DFT results

Co2V2O7 [C2/m, monoclinic] | BEEF-vdW | magnetic moment: 0.55 μB per atom
BeHgS2 [R3m], Ga substituting for Hg, 1 in 13 | HSE06 (remark: doubtful: it includes the strain energy of another functional's geometry) | substitution energy: -0.13 eV
La3Bi2S(11-20) surface [P-3m1, trigonal], 4.5 Å thick film | r2SCAN | surface formation energy: 0.80 J/m2
keatite (SiO2), B_Si (site 1 of 2), 1 out of 12 | PBEsol | net spin magnetisation per cell: 1 Bohr magnetons | maximum site-projected spin moment: 0.213 Bohr magnetons
LaY14Zr [P4/mmm, tetragonal], V_Y⁰ (site 5 of 5), relative to the pure elements, supercell of 32 atoms | r2SCAN+SOC (remark: doubtful: it includes the strain energy of another functional's geometry) | E_f: 1.79 eV
LaY2In [I-4m2, tetragonal], V_La⁰, relative to the pure elements, supercell of 36 atoms | LDA (remark: doubtful: it includes the strain energy of another functional's geometry) | E_f: 1.98 eV
Ta5As2P3 [P-6m2], neutral P vacancy (site 2 of 2), 30-atom cell | r2SCAN | DOS near E_F (about ±0.4 eV): 0.288 states/eV per atom
TiSi4C5 [Imm2, orthorhombic], Ge_C (next to 4 Si), 1 out of 25 | PBEsol (remark: doubtful: the cell isn't fully relaxed) | substitution energy: 2.93 eV
Sc8As3Se4 [C2/m, monoclinic], Ga_As (site 2 of 2), 1 out of 6 | r2SCAN+SOC (remark: doubtful: it includes the strain energy of another functional's geometry) | substitution energy: 2.14 eV
CdZn4S3Se2(100) surface [I-4m2, tetragonal], 3.9 Å thick film | PBEsol | valence band maximum below the vacuum level: 5.47 eV
In2Te5 [C2/m, monoclinic], two-dimensional (2D) nanosheet, 3L | r2SCAN+D3(BJ) | cleaving energy: 0.33 J/m2
anti-ThCr2Si2-type La2BiO2, Be_Bi, 1 out of 5 | HSE06 | DOS near E_F (about ±0.4 eV): 0.062 states/eV per atom